ωB97M-V//ωB97X-D3(BJ) gives gaseous BMe2(NCO) (name: (isocyanato)dimethylborane) (remark: not checked against measurements; the ion is at best metastable) an adiabatic electron affinity EA_ad of -0.33 eV and a first VDE of the corresponding monoanion of 1.27 eV. HISS + transition-state theory with a kT/h prefactor predicts that a regular Si–O bond near the a-SiO2/a-InGaZnO4 interface (model 2) (0.8 Å into the amorphous SiO2 from interface 2, total charge 0, reaction: Si-O + H2 → Si-H + H-O) (remark: one path at one site in one model; an end point may not be fully relaxed; more than one step, with one saddle converged; the path dips below its start; not checked against measurements) has a log10 of the ZPE-corrected forward rate constant in s⁻¹ at 125 °C of -11.9 and a log10 of the ZPE-corrected forward rate constant in s⁻¹ at 400 °C of -1.5.